Computed values

rutile SnO2 in P42/mnm, Ca on Sn's site, charge -1, spin 1/2, about Cs symmetry, nucleus: Sn with 6 O at 2.05 to 2.07 Å, 4.72 Å from the atom with the most spin, mean of 2 alike
functional: PBEsol on HSE06 geometries
Voronoi spin population of the atom: -0.001 electrons

reaction IrCp(CO)2* → IrCp(CO)* + CO* on Ir(211)
functional: harmonic transition-state theory on r²SCAN+rVV10//rev-vdW-DF2
remark: the same calculation in rev-vdW-DF2 missed its lab check on barriers; an adsorbate's ring lies on the surface, and has nearly left its metal; it probably has a faster way to split
log10 of the reverse rate constant in s⁻¹ at 300 °C, per site at unit coverages: 5.0

Pca2_1 Hf<sub>0.5</sub>Zr<sub>0.5</sub>O<sub>2</sub> (100) slab in vacuum (6 cation layers), polar axis c, Hf and Zr in alternate planes, with 2 NH3 taken up on each face per 26 Å² cell
functional: one-shot HSE06 on r²SCAN+rVV10 orbitals and geometries
remark: not checked against measurements; sensitive to the arrangement of H; the k-mesh can miss a band edge
ionization energy (IE) of the surface toward which the polarization points: 4.93 eV

loss of one H atom from adsorbed CH<sub>3</sub>OH to the Ru(10-15) surface, leaving CH<sub>2</sub>OH* and H*, at a C<sub>2</sub>H<sub>5</sub> precoverage of 5.9 per nm², 1.35 nm² cell
functional: optB88-vdW//rev-vdW-DF2
remark: not checked against measurements; the layer rearranges into a higher form than its reference, and a lower one may exist; the layer rearranges into a lower form than its reference; the layer has a lower arrangement that the search missed; the search may have missed a lower arrangement of the layer
Δ<sub>r</sub>E for separately adsorbed species: 0.21 eV

a-In<sub>2</sub>O<sub>3</sub>, O atom (neighbours In at 2.15 Å (which has 5 O), In at 2.16 Å (5 O), In at 2.27 Å (4 O), In at 2.33 Å (6 O); 2.94 Å from the defect) at an O vacancy (charge 0; the missing O was bonded to 3 In; nearest metals In at 1.9 Å, In at 2.0 Å, In at 2.3 Å, In at 2.5 Å and In at 3.4 Å)
functional: HSE06 ΔSCF on r²SCAN geometries
remark: not checked against measurements; a learned potential made the glass; it may ionize in a larger cell; includes a lasting rearrangement of the glass
O 1s chemical shift in binding energy, referenced to the average of all O sites in the defect-free film: 0.16 eV

diamond cubic Si in Fd-3m, Ga on Si's site next to interstitial Cr, charge +1, spin 2, about Cs symmetry, nucleus: Cr with 1 Ga at 2.46 Å and 9 Si at 2.52 to 2.82 Å, part of the defect and with the most spin
functional: r²SCAN on HSE06 geometries
Voronoi spin population of the atom: 3.527 electrons

the reaction SiBr2CH3* → CH3* + SiBr2* on Si-terminated HfSi(210) (axes b < c < a)
functional: harmonic transition-state theory on r²SCAN+rVV10//rev-vdW-DF2
remark: the same calculation in rev-vdW-DF2 missed its lab check on barriers
log₁₀ of the forward rate constant k<sub>f</sub> (s⁻¹) at 200 °C: -2.8
log₁₀ of the forward rate constant k<sub>f</sub> (s⁻¹) at 300 °C: -0.1
log₁₀ of the forward rate constant k<sub>f</sub> (s⁻¹) at 400 °C: 1.9
log10 of the reverse rate constant in s⁻¹ at 300 °C, per site at unit coverages: 7.7

amorphous multicomponent oxide with In, Ga and Zn cations in a mole ratio of 2:3:1, O atom (bonded to 1 In, 1 Ga and 1 Zn at 1.86 to 2.11 Å), defect-free, quenched sample 7
functional: DFT (r2SCAN)
remark: such values missed their lab check; a learned potential made the glass
C_Q (e²qQ/h) of ¹⁷O: 5.27 MHz
EFG tensor asymmetry: 0.77

single-layer MoS<sub>2</sub> with an amorphous SiO<sub>2</sub> overlayer, O atom (bonded to 3 Si at 1.76 to 1.80 Å; 4.4 Å from the defect's centre; 5.5 Å into the amorphous SiO2 from the interface) at an O vacancy (charge +2; 1.8 Å into the amorphous SiO2 from the interface) in a stack
functional: HSE06 ΔSCF on HSE06+D3(BJ) geometries
remark: atoms' shifts narrowly missed their lab check; one small model of the interface; includes a wider rearrangement of the stack
O 1s binding energy shift with respect to the same atom without the defect: 3.32 eV

amorphous multicomponent oxide with In, Ga and Zn cations in a mole ratio of 3:1:1, Zn atom (with a share of the trapped electrons; neighbours O at 1.94, 2.10 and 2.41 Å; nearest metal Ga at 2.43 Å; 2.78 Å from the defect) at interstitial H (charge -1; as a hydroxyl; nearest metals In at 2.6 Å, Zn at 2.8 Å, In at 2.8 Å, In at 2.9 Å and In at 3.0 Å)
functional: LAK on r²SCAN geometries
remark: such values missed their lab check; a learned potential made the glass; it may ionize in a larger cell; metals trap two of the electrons, and in HSE06 such forms are almost never as stable as charge +1; includes a lasting rearrangement of the glass
nuclear quadrupole coupling constant C_Q of ⁶⁷Zn: -31.0 MHz
EFG tensor asymmetry: 0.74

adsorbate-free Al(100), one impact of a neutral 25 eV Ar atom, incident along the normal, aimed at a point 0.1 Å from the highest Al atom, on a line that passes 0.10 Å from Al at the top and 1.90 Å from Al 2.1 Å below the top, slab at 0 K, at the moment of the greatest force on the projectile
functional: r²SCAN molecular dynamics
remark: one trajectory, not a mean
net force on the projectile: 40.3 eV/Å
distance between the projectile and the nearest Al atom: 1.51 Å
vertical distance of the projectile below the host's top atom (negative above it): -1.30 Å
projectile kinetic energy: 8.73 eV

gas-phase ligand exchange PtH2(MeCp)(CH3) + SiH4 → PtH3(MeCp) + SiH3CH3
functional: r²SCAN-D4//ωB97X-D3(BJ)
remark: not checked against measurements
enthalpy of reaction at 298 K: -63.7 kJ/mol

cubic zinc blende ZnO with Se replacing 8.33% of the anions, stress-free, Zn48O44Se4 cell
functional: DFT (LDA)
remark: not checked against measurements
lattice parameter a: 4.572 Å

the reaction CH3CCHC(CH2)O* → CH2CCHC(CH2)O* + H* on Ni/Si-terminated NiSi(010) (axes b < a < c)
functional: r²SCAN+rVV10//rev-vdW-DF2
remark: the same calculation in rev-vdW-DF2 missed its lab check
activation energy from the adsorbed reactant: 1.01 eV

isolated Cr adatom at a close-packed step edge of Rh(100)
functional: transition-state theory on PBEsol
remark: the same calculation in r2SCAN+rVV10 missed its lab check on barriers; functionals disagree on its spin; the prefactor is assumed, and may be tenfold off
interlayer mass-transport rate per path, exchange mechanism, downward, at 25 °C: 5400 s⁻¹
interlayer mass-transport rate per path, exchange mechanism, downward, at 100 °C: 340000 s⁻¹
interlayer mass-transport rate per path, exchange mechanism, downward, at 250 °C: 3.8e+07 s⁻¹
interlayer mass-transport rate per path, exchange mechanism, downward, at 400 °C: 5.3e+08 s⁻¹

adsorbate-free CaO(100), reaction Ca* + MoF6(g) → [1 Mo in Ca's place, with 4 F adsorbed]* + CaF2(g) at a top Ca atom (originally bonded to 5 O), 1.37 nm² cell
functional: HSE06-D3(BJ)//r²SCAN+rVV10
remark: not checked against measurements
energy of reaction for the conversion: -4.81 eV

product complex of the gas-phase reaction Mo(N(CH3)2)4 + cyclo[NHSiH2NHSiH2] → Mo(cyclo[NSiH2NHSiH2])(N(CH3)2)3 + HN(CH3)2, singlet; second reactant: a molecular model of a silazane ring of two Si; surface modeled: silicon nitride
functional: ωB97X-D3(BJ)
remark: a structure keeps a stray imaginary mode
entropy relative to the separated reactants at 298 K and 1 bar: -178.0 J/(mol K)

low-density amorphous structure of InGaZnO<sub>4</sub> at 5.53 grams per cubic centimetre, O atom (bonded to 1 In, 1 Ga and 1 Zn; to 2 In, 1 Ga and 1 Zn without the defect; 3.47 Å from the defect) at an O vacancy holding two H (charge 0; as two H on metals; the missing O was bonded to 3 In and 1 Ga; nearest metals Ga at 1.9 Å, In at 2.3 Å, In at 2.4 Å, In at 2.8 Å and Zn at 3.3 Å)
functional: LAK on r²SCAN geometries
remark: such values missed their lab check; a learned potential made the glass; includes a lasting rearrangement of the glass
C_Q (e²qQ/h) of ¹⁷O: 3.25 MHz

free-standing 6-cation-layer film of BCT-ZnO (P42/mnm) with (100) faces, indexed on a 5.5 × 5.5 × 3.3 Å cell, 2×1 cell, with 2 HF taken up on each face per 36 Å² cell
functional: r²SCAN+rVV10
remark: not checked against measurements
⟨d(F–cation)⟩ for surface F bound to 1 cation: 1.86 Å
mean QTAIM charge of surface fluorine bonded to 1 cation: -0.76 e
⟨M–F⟩ bond length of 3-coordinated surface F atoms: 2.05 Å
average net atomic charge (Bader) of surface fluorine with 3 cation neighbors: -0.78 e
⟨M–O⟩ bond length of 3-coordinated surface O atoms: 1.89 Å
average net atomic charge (Bader) of surface oxygen with 3 cation neighbors: -1.23 e

RuSi in Pm-3m, no. 221, sodium impurity atoms dissolved, rich limits set by the pure elements or spontaneous vacancies, ignoring other compounds
functional: optB86b-vdW on r²SCAN geometries
remark: not checked against measurements
activation energy for interstitial diffusion at equilibrium under Ru-rich conditions, referenced to the most stable site: 9.28 eV
activation energy for interstitial diffusion at equilibrium under Si-rich conditions, referenced to the most stable site: 8.68 eV

perovskite BaTiO3 with 1 Pb for Ba in 8 formula units, stress-free, space group R3m, pseudocubic axes a ≤ b ≤ c, single domain at 0 K and fixed strain
functional: r²SCAN+rVV10 with PBEsol's Born charges and ε∞
remark: this method missed its lab check; the field probably drives it into or near another form; the cell is polar, so this may be a frozen ferroelectric's response
effective dielectric constant along the c axis over a ±1 MV/cm field range: 76.6
P<sub>ind</sub> (1 MV/cm, c axis, stiffer polarity): 4.82 μC cm⁻²
energy storage density at 1 MV/cm in the stiffer direction along the c axis: 2.29 J/cm³
electric polarisation induced by a 1 MV/cm field in the more polarisable sense of the c axis: 8.58 μC cm⁻²
c-axis energy storage density (ESD) at 1 MV/cm for the softer polarity: 5.07 J/cm³

surface reaction NH* + O* → OH* + N* on the Co/Si-terminated CoSi<sub>2</sub>(110) surface
functional: r²SCAN+rVV10//rev-vdW-DF2
remark: the same calculation in rev-vdW-DF2 missed its lab check
E<sub>a</sub> relative to separately adsorbed reactants: 1.49 eV

Ge–Ge bond scission in Ge(GeH<sub>3</sub>)<sub>3</sub>-GeH<sub>3</sub> (Ge cluster model) by aqueous OH⁻ in the presence of N(CH<sub>3</sub>)<sub>4</sub>⁺, 3 further explicit waters, etchant at 1 mol/L, its parts already together, direct path with no adduct
functional: PBE0-D3(BJ)/SMD//B3LYP-D4
remark: this method missed its lab check
G(reactant complex) − G(separated reactants) at 25 °C: 19.4 kJ/mol
ΔG of the intermediate vs. separated reactants (bond broken, new group bound to the center, 25 °C): 89.3 kJ/mol
Gibbs energy ΔG of transition state 2 (transfer of hydrogen) relative to the infinitely separated reactants at 25 °C: 106.8 kJ/mol
relative free energy of the product complex (PC) at 25 °C, with the sum of the isolated reactants set to zero: 50.9 kJ/mol

monoclinic ZrO<sub>2</sub>, complex formed by F incorporated on the O sublattice and Si incorporated on the Zr sublattice (F<sub>O</sub>–Si<sub>Zr</sub>), charge 0, spin 1/2, on the O site with 4 Zr at a mean 2.21 Å, about C1 symmetry, nucleus: Zr with 7 O at 2.05 to 2.28 Å, 3.43 Å from the atom with the most spin
functional: r²SCAN on HSE06 geometries
remark: this charge is never the stable one; the isotropic part is numerically unsure by about 3 MHz; the isotropic part lacks core polarization; in a test radical the isotropic part was over 25% off the all-electron value
a<sub>iso</sub>(⁹¹Zr): -6.94 MHz